[HSE06 on r2SCAN geometries] amorphous InGaZnO4 (cooled at 270 K/ps), O atom (bonded to 2 In and 2 Ga; 2.65 Å from the defect) at an O vacancy holding two H (charge 0; as two H on metals; the missing O was bonded to 2 In and 2 Ga; nearest metals Ga at 1.8 Å, In at 2.1 Å, Ga at 2.4 Å, In at 2.5 Å and In at 3.6 Å) (remark: such values missed their lab check; a learned potential made the glass): ¹⁷O C_Q = 4.58 MHz